Simulation summary

1. F-decorated O vacancy close to the interface of Si4O5N2 on Si(001), 4.7 Å into the amorphous Si4O5N2 from interface 1: HSE06 (remark: one site in one model; not checked against measurements) F binding energy (positive if bound) relative to interstitial F 4.7 Å into amorphous Si4O5N2, Fermi level at mid-gap of Si 2.28 eV